Simulation summary

Calculations on Ca₂Zr₃O₈ [#6] (spin polarisation off) with r2SCAN yield an enthalpy of formation of -3.59 eV/atom.

Calculations on LiLuSiO₄ [#60] with HSE06 yield an atomic volume of 10.0 Å³ per atom.